[Meep, on r²SCAN+rVV10] hexagonal Ta4GeC3 in P63/mmc, #194: wire-grid extinction ratio at 193 nm = 25.6 dB, wire-grid transmittance at 193 nm = 29 %
[Meep, on r²SCAN with the gap of HSE06] Sr3Mg4Zn2N6 in C2/m: wire-grid extinction ratio at 193 nm = 46.3 dB, wire-grid transmittance at 193 nm = 28 %
[Meep, on r²SCAN with the gap of HSE06] orthorhombic Ba3GaS4Cl in Pnma, #62: wire-grid extinction ratio at 193 nm = 36.7 dB, wire-grid transmittance at 193 nm = 23 %
[Meep, on r²SCAN] rhombohedral Ta2CAs2 in R-3m, #166: wire-grid extinction ratio at 193 nm = 21.2 dB, wire-grid transmittance at 193 nm = 32 %